diffusion of the As interstitial or interstitialcy along the Σ7 (321)[-111] symmetric tilt grain boundary in diamond-cubic Si, defect charge state 0 / r²SCAN (remark: not checked against measurements) / segregation energy relative to the same defect in bulk Si (negative = favorable): -3.52 eV